Simulation summary

Calculations on one Cl2 molecule in hydrogenated amorphous silicon carbide (SiC:H) with 42% H (modelled as Si40C44H60) (at one cell's lowest site, centred 2.26 Å from the nearest atom of the undisturbed glass, closest contact Cl to H 2.22 Å) with r²SCAN on r²SCAN+rVV10 geometries (remark: not checked against measurements; the glass is a bond-switching model; for the intact gas, which may also react with the glass) yield an E_sol (vs. free gas, < 0 if bound) of 1.03 eV.
Calculations on gaseous GaCl2(NH2) (name: amidodichlorogallium) with r²SCAN-D4//ωB97X-D3(BJ) (remark: not checked against measurements) yield an AIE of 9.64 eV, an adiabatic electron affinity (EA_a) of 1.25 eV and a vertical detachment energy (VDE) of the anion of 2.74 eV.